According to HSE, electron transport in CsTbS2 (P63/mmc) has a Seebeck coefficient S at T = 600 K and doping concentration 1e+18 cm⁻³ of -603 μV/K, a Seebeck coefficient S at T = 600 K and doping concentration 1e+19 cm⁻³ of -405 μV/K, a Seebeck coefficient S at T = 600 K and doping concentration 1e+20 cm⁻³ of -214 μV/K and a Seebeck coefficient S at T = 600 K and doping concentration 1e+21 cm⁻³ of -65 μV/K.

According to HSE06 + spin-orbit coupling, electrons in Ba4As2S (I-42d) has a Seebeck coefficient S at T = 600 K and doping concentration 1e+18 cm⁻³ of -582 μV/K, a Seebeck coefficient S at T = 600 K and doping concentration 1e+19 cm⁻³ of -385 μV/K, a Seebeck coefficient S at T = 600 K and doping concentration 1e+20 cm⁻³ of -201 μV/K and a Seebeck coefficient S at T = 600 K and doping concentration 1e+21 cm⁻³ of -64 μV/K.

According to HSE06 + spin-orbit coupling, electron transport in Ag2BiScS4 (P2/m) has a Seebeck coefficient S at T = 600 K and doping concentration 1e+18 cm⁻³ of -585 μV/K, a Seebeck coefficient S at T = 600 K and doping concentration 1e+19 cm⁻³ of -390 μV/K, a Seebeck coefficient S at T = 600 K and doping concentration 1e+20 cm⁻³ of -218 μV/K and a Seebeck coefficient S at T = 600 K and doping concentration 1e+21 cm⁻³ of -97 μV/K.

At the r2SCAN + spin-orbit coupling level, electron transport in CaZnOSe (P63mc) shows a Seebeck coefficient S at T = 600 K and doping concentration 1e+18 cm⁻³ of -398 μV/K, a Seebeck coefficient S at T = 600 K and doping concentration 1e+19 cm⁻³ of -208 μV/K and a Seebeck coefficient S at T = 600 K and doping concentration 1e+20 cm⁻³ of -71 μV/K.

At the HSE06 + spin-orbit coupling level, holes in BaSr2ZrO5 (Immm) shows a Seebeck coefficient S at T = 600 K and doping concentration 1e+18 cm⁻³ of 811 μV/K, a Seebeck coefficient S at T = 600 K and doping concentration 1e+19 cm⁻³ of 612 μV/K, a Seebeck coefficient S at T = 600 K and doping concentration 1e+20 cm⁻³ of 414 μV/K and a Seebeck coefficient S at T = 600 K and doping concentration 1e+21 cm⁻³ of 216 μV/K.

At the HSE06 + spin-orbit coupling level, electron transport in Ba2Si3O8 (P21) shows a Seebeck coefficient S at T = 600 K and doping concentration 1e+18 cm⁻³ of -485 μV/K, a Seebeck coefficient S at T = 600 K and doping concentration 1e+19 cm⁻³ of -290 μV/K and a Seebeck coefficient S at T = 600 K and doping concentration 1e+20 cm⁻³ of -117 μV/K.

According to r2SCAN + spin-orbit coupling, p-type conduction in Li3P7 (P212121) has a Seebeck coefficient S at T = 600 K and doping concentration 1e+18 cm⁻³ of 662 μV/K, a Seebeck coefficient S at T = 600 K and doping concentration 1e+19 cm⁻³ of 463 μV/K, a Seebeck coefficient S at T = 600 K and doping concentration 1e+20 cm⁻³ of 268 μV/K and a Seebeck coefficient S at T = 600 K and doping concentration 1e+21 cm⁻³ of 90 μV/K.

According to HSE06 + spin-orbit coupling, electron transport in BaAs2F8 (C2/m) has a Seebeck coefficient S at T = 600 K and doping concentration 1e+18 cm⁻³ of -710 μV/K, a Seebeck coefficient S at T = 600 K and doping concentration 1e+19 cm⁻³ of -511 μV/K, a Seebeck coefficient S at T = 600 K and doping concentration 1e+20 cm⁻³ of -314 μV/K and a Seebeck coefficient S at T = 600 K and doping concentration 1e+21 cm⁻³ of -127 μV/K.

According to HSE06 + spin-orbit coupling, electron transport in SnTe2S6 (C2/m) has a Seebeck coefficient S at T = 600 K and doping concentration 1e+18 cm⁻³ of -487 μV/K, a Seebeck coefficient S at T = 600 K and doping concentration 1e+19 cm⁻³ of -294 μV/K, a Seebeck coefficient S at T = 600 K and doping concentration 1e+20 cm⁻³ of -142 μV/K and a Seebeck coefficient S at T = 600 K and doping concentration 1e+21 cm⁻³ of -64 μV/K.

At the HSE06 + spin-orbit coupling level, electron transport in lisiguangite (BiCuPtS3) shows a Seebeck coefficient S at T = 600 K and doping concentration 1e+18 cm⁻³ of -573 μV/K, a Seebeck coefficient S at T = 600 K and doping concentration 1e+19 cm⁻³ of -377 μV/K, a Seebeck coefficient S at T = 600 K and doping concentration 1e+20 cm⁻³ of -199 μV/K and a Seebeck coefficient S at T = 600 K and doping concentration 1e+21 cm⁻³ of -93 μV/K.

According to HSE06 + spin-orbit coupling, p-type conduction in AlVO4 (C2/m) has a Seebeck coefficient S at T = 600 K and doping concentration 1e+18 cm⁻³ of 832 μV/K, a Seebeck coefficient S at T = 600 K and doping concentration 1e+19 cm⁻³ of 634 μV/K, a Seebeck coefficient S at T = 600 K and doping concentration 1e+20 cm⁻³ of 435 μV/K and a Seebeck coefficient S at T = 600 K and doping concentration 1e+21 cm⁻³ of 238 μV/K.

At the HSE06 + spin-orbit coupling level, p-type conduction in PdB2O4 (I-42d) shows a Seebeck coefficient S at T = 600 K and doping concentration 1e+18 cm⁻³ of 744 μV/K, a Seebeck coefficient S at T = 600 K and doping concentration 1e+19 cm⁻³ of 545 μV/K, a Seebeck coefficient S at T = 600 K and doping concentration 1e+20 cm⁻³ of 347 μV/K and a Seebeck coefficient S at T = 600 K and doping concentration 1e+21 cm⁻³ of 149 μV/K.

According to r2SCAN + spin-orbit coupling, electron transport in Au7P10I (P-31m) (remark: The undoped crystal's own electrons and holes change the coefficient by 10 μV/K or more up to 10¹⁸ per cm³ at 600 K and up to 10¹⁹ at 900 K, and the second set's often at heavier doping and lower temperature too. Those values hang on the gap, and on giving electrons and holes the same relaxation time. r2SCAN usually makes a gap too narrow. HSE06 gives these bands a gap of 0.83 eV) has a Seebeck coefficient S at T = 600 K and doping concentration 1e+18 cm⁻³ of -412 μV/K, a Seebeck coefficient S at T = 600 K and doping concentration 1e+19 cm⁻³ of -283 μV/K and a Seebeck coefficient S at T = 600 K and doping concentration 1e+20 cm⁻³ of -118 μV/K.

At the r2SCAN + spin-orbit coupling level, electron transport in BaAuP (P63/mmc) (remark: The undoped crystal's own electrons and holes change the coefficient by 10 μV/K or more up to 10²⁰ per cm³ at 300 K, up to 10²⁰ at 600 K and up to 10²¹ at 900 K, and the second set's often at heavier doping and lower temperature too. Those values hang on the overlap, and on giving electrons and holes the same relaxation time. r2SCAN can close a real gap) shows a Seebeck coefficient S at T = 600 K and doping concentration 1e+18 cm⁻³ of -35 μV/K, a Seebeck coefficient S at T = 600 K and doping concentration 1e+19 cm⁻³ of -37 μV/K, a Seebeck coefficient S at T = 600 K and doping concentration 1e+20 cm⁻³ of -50 μV/K and a Seebeck coefficient S at T = 600 K and doping concentration 1e+21 cm⁻³ of -58 μV/K.

At the r2SCAN + spin-orbit coupling level, electron transport in BeO (P42/mnm) shows a Seebeck coefficient S at T = 600 K and doping concentration 1e+18 cm⁻³ of -514 μV/K, a Seebeck coefficient S at T = 600 K and doping concentration 1e+19 cm⁻³ of -318 μV/K and a Seebeck coefficient S at T = 600 K and doping concentration 1e+20 cm⁻³ of -140 μV/K.

At the r2SCAN + spin-orbit coupling level, holes in SbSe (Imm2) (remark: The undoped crystal's own electrons and holes change the coefficient by 10 μV/K or more up to 10²⁰ per cm³ at 300 K, up to 10²⁰ at 600 K and up to 10²⁰ at 900 K, and the second set's often at heavier doping and lower temperature too. Those values, of which some even have their sign reversed, hang on the overlap, and on giving electrons and holes the same relaxation time. r2SCAN can close a real gap. HSE06 gives these bands a gap of 0.02 eV) shows a Seebeck coefficient S at T = 600 K and doping concentration 1e+18 cm⁻³ of 5 μV/K, a Seebeck coefficient S at T = 600 K and doping concentration 1e+19 cm⁻³ of 22 μV/K, a Seebeck coefficient S at T = 600 K and doping concentration 1e+20 cm⁻³ of 122 μV/K and a Seebeck coefficient S at T = 600 K and doping concentration 1e+21 cm⁻³ of 77 μV/K.

According to HSE06 + spin-orbit coupling, electron transport in Ag2TiO3 (C2/c) has a Seebeck coefficient S at T = 600 K and doping concentration 1e+18 cm⁻³ of -622 μV/K, a Seebeck coefficient S at T = 600 K and doping concentration 1e+19 cm⁻³ of -424 μV/K, a Seebeck coefficient S at T = 600 K and doping concentration 1e+20 cm⁻³ of -233 μV/K and a Seebeck coefficient S at T = 600 K and doping concentration 1e+21 cm⁻³ of -69 μV/K.

At the r2SCAN + spin-orbit coupling level, p-type conduction in ZnCl2 (P42/nmc) shows a Seebeck coefficient S at T = 600 K and doping concentration 1e+18 cm⁻³ of 792 μV/K, a Seebeck coefficient S at T = 600 K and doping concentration 1e+19 cm⁻³ of 594 μV/K, a Seebeck coefficient S at T = 600 K and doping concentration 1e+20 cm⁻³ of 398 μV/K and a Seebeck coefficient S at T = 600 K and doping concentration 1e+21 cm⁻³ of 213 μV/K.

At the r2SCAN + spin-orbit coupling level, electron transport in C12H24MgO2 (P-1) shows a Seebeck coefficient S at T = 600 K and doping concentration 1e+18 cm⁻³ of -728 μV/K, a Seebeck coefficient S at T = 600 K and doping concentration 1e+19 cm⁻³ of -530 μV/K, a Seebeck coefficient S at T = 600 K and doping concentration 1e+20 cm⁻³ of -332 μV/K and a Seebeck coefficient S at T = 600 K and doping concentration 1e+21 cm⁻³ of -134 μV/K.

At the HSE06 + spin-orbit coupling level, p-type conduction in BaCdSbF (P4/nmm) shows a Seebeck coefficient S at T = 600 K and doping concentration 1e+18 cm⁻³ of 522 μV/K, a Seebeck coefficient S at T = 600 K and doping concentration 1e+19 cm⁻³ of 334 μV/K, a Seebeck coefficient S at T = 600 K and doping concentration 1e+20 cm⁻³ of 152 μV/K and a Seebeck coefficient S at T = 600 K and doping concentration 1e+21 cm⁻³ of 65 μV/K.

At the r2SCAN + spin-orbit coupling level, electron transport in BaMgAsF (P4/nmm) shows a Seebeck coefficient S at T = 600 K and doping concentration 1e+18 cm⁻³ of -496 μV/K, a Seebeck coefficient S at T = 600 K and doping concentration 1e+19 cm⁻³ of -301 μV/K and a Seebeck coefficient S at T = 600 K and doping concentration 1e+20 cm⁻³ of -131 μV/K.

At the HSE06 + spin-orbit coupling level, electrons in BiAl2S4 (P4/nnc) shows a Seebeck coefficient S at T = 600 K and doping concentration 1e+18 cm⁻³ of -678 μV/K, a Seebeck coefficient S at T = 600 K and doping concentration 1e+19 cm⁻³ of -479 μV/K, a Seebeck coefficient S at T = 600 K and doping concentration 1e+20 cm⁻³ of -280 μV/K and a Seebeck coefficient S at T = 600 K and doping concentration 1e+21 cm⁻³ of -75 μV/K.

According to HSE06 + spin-orbit coupling, electron transport in Si2BAs (I-42d) has a Seebeck coefficient S at T = 600 K and doping concentration 1e+18 cm⁻³ of -524 μV/K, a Seebeck coefficient S at T = 600 K and doping concentration 1e+19 cm⁻³ of -349 μV/K, a Seebeck coefficient S at T = 600 K and doping concentration 1e+20 cm⁻³ of -165 μV/K and a Seebeck coefficient S at T = 600 K and doping concentration 1e+21 cm⁻³ of -42 μV/K.

According to r2SCAN + spin-orbit coupling, electron transport in GaTeCl (Pnnm) has a Seebeck coefficient S at T = 600 K and doping concentration 1e+18 cm⁻³ of -658 μV/K, a Seebeck coefficient S at T = 600 K and doping concentration 1e+19 cm⁻³ of -460 μV/K, a Seebeck coefficient S at T = 600 K and doping concentration 1e+20 cm⁻³ of -266 μV/K and a Seebeck coefficient S at T = 600 K and doping concentration 1e+21 cm⁻³ of -103 μV/K.

According to r2SCAN + spin-orbit coupling, electron transport in Ba2SrAl2As4 (C2/m) (remark: The undoped crystal's own electrons and holes change the coefficient by 10 μV/K or more up to 10¹⁸ per cm³ at 600 K and up to 10¹⁹ at 900 K, and the second set's often at heavier doping and lower temperature too. Those values hang on the gap, and on giving electrons and holes the same relaxation time. r2SCAN usually makes a gap too narrow. HSE06 gives these bands a gap of 0.76 eV) has a Seebeck coefficient S at T = 600 K and doping concentration 1e+18 cm⁻³ of -438 μV/K, a Seebeck coefficient S at T = 600 K and doping concentration 1e+19 cm⁻³ of -303 μV/K and a Seebeck coefficient S at T = 600 K and doping concentration 1e+20 cm⁻³ of -136 μV/K.

According to r2SCAN + spin-orbit coupling, electrons in LaCuS2 (P21/c) has a Seebeck coefficient S at T = 600 K and doping concentration 1e+18 cm⁻³ of -593 μV/K, a Seebeck coefficient S at T = 600 K and doping concentration 1e+19 cm⁻³ of -398 μV/K, a Seebeck coefficient S at T = 600 K and doping concentration 1e+20 cm⁻³ of -223 μV/K and a Seebeck coefficient S at T = 600 K and doping concentration 1e+21 cm⁻³ of -104 μV/K.

At the r2SCAN + spin-orbit coupling level, p-type conduction in CoB (Pnma) (remark: The undoped crystal's own electrons and holes change the coefficient by 10 μV/K or more up to 10²¹ per cm³ at 300 K, up to 10²¹ at 600 K and up to 10²¹ at 900 K, and the second set's often at heavier doping and lower temperature too. Those values, of which some even have their sign reversed, hang on the overlap, and on giving electrons and holes the same relaxation time. r2SCAN can close a real gap. HSE06 gives these bands a gap of 0.11 eV) shows a Seebeck coefficient S at T = 600 K and doping concentration 1e+18 cm⁻³ of -9 μV/K, a Seebeck coefficient S at T = 600 K and doping concentration 1e+19 cm⁻³ of -8 μV/K, a Seebeck coefficient S at T = 600 K and doping concentration 1e+20 cm⁻³ of 2 μV/K and a Seebeck coefficient S at T = 600 K and doping concentration 1e+21 cm⁻³ of 80 μV/K.

At the r2SCAN + spin-orbit coupling level, electron transport in CdC2H3PO3·H2O (Pmn21) shows a Seebeck coefficient S at T = 600 K and doping concentration 1e+18 cm⁻³ of -733 μV/K, a Seebeck coefficient S at T = 600 K and doping concentration 1e+19 cm⁻³ of -535 μV/K, a Seebeck coefficient S at T = 600 K and doping concentration 1e+20 cm⁻³ of -337 μV/K and a Seebeck coefficient S at T = 600 K and doping concentration 1e+21 cm⁻³ of -145 μV/K.

According to r2SCAN + spin-orbit coupling, electrons in ScSnNbO6 (P42nm) has a Seebeck coefficient S at T = 600 K and doping concentration 1e+18 cm⁻³ of -628 μV/K, a Seebeck coefficient S at T = 600 K and doping concentration 1e+19 cm⁻³ of -430 μV/K, a Seebeck coefficient S at T = 600 K and doping concentration 1e+20 cm⁻³ of -239 μV/K and a Seebeck coefficient S at T = 600 K and doping concentration 1e+21 cm⁻³ of -91 μV/K.

According to r2SCAN + spin-orbit coupling, electron transport in Pt3Si (Pnma) (remark: The undoped crystal's own electrons and holes change the coefficient by 10 μV/K or more up to 10²¹ per cm³ at 300 K, up to 10²¹ at 600 K and up to 10²¹ at 900 K, and the second set's often at heavier doping and lower temperature too. Those values, of which some even have their sign reversed, hang on the overlap, and on giving electrons and holes the same relaxation time) has a Seebeck coefficient S at T = 600 K and doping concentration 1e+18 cm⁻³ of 6 μV/K, a Seebeck coefficient S at T = 600 K and doping concentration 1e+19 cm⁻³ of 5 μV/K, a Seebeck coefficient S at T = 600 K and doping concentration 1e+20 cm⁻³ of 4 μV/K and a Seebeck coefficient S at T = 600 K and doping concentration 1e+21 cm⁻³ of -13 μV/K.

At the r2SCAN + spin-orbit coupling level, electron transport in YNbN2 (P63/mmc) (remark: The undoped crystal's own electrons and holes change the coefficient by 10 μV/K or more up to 10¹⁹ per cm³ at 300 K, up to 10¹⁹ at 600 K and up to 10²⁰ at 900 K, and the second set's often at heavier doping and lower temperature too. Those values, of which some even have their sign reversed, hang on the gap, and on giving electrons and holes the same relaxation time. r2SCAN usually makes a gap too narrow. HSE06 gives these bands a gap of 0.35 eV) shows a Seebeck coefficient S at T = 600 K and doping concentration 1e+18 cm⁻³ of 12 μV/K, a Seebeck coefficient S at T = 600 K and doping concentration 1e+19 cm⁻³ of -77 μV/K, a Seebeck coefficient S at T = 600 K and doping concentration 1e+20 cm⁻³ of -174 μV/K and a Seebeck coefficient S at T = 600 K and doping concentration 1e+21 cm⁻³ of -72 μV/K.

According to r2SCAN + spin-orbit coupling, electrons in SnSe2 (Fd-3m) (remark: The undoped crystal's own electrons and holes change the coefficient by 10 μV/K or more up to 10¹⁸ per cm³ at 600 K and up to 10¹⁹ at 900 K, and the second set's often at heavier doping and lower temperature too. Those values hang on the gap, and on giving electrons and holes the same relaxation time. r2SCAN usually makes a gap too narrow. HSE06 gives these bands a gap of 0.92 eV) has a Seebeck coefficient S at T = 600 K and doping concentration 1e+18 cm⁻³ of -374 μV/K, a Seebeck coefficient S at T = 600 K and doping concentration 1e+19 cm⁻³ of -351 μV/K, a Seebeck coefficient S at T = 600 K and doping concentration 1e+20 cm⁻³ of -170 μV/K and a Seebeck coefficient S at T = 600 K and doping concentration 1e+21 cm⁻³ of -48 μV/K.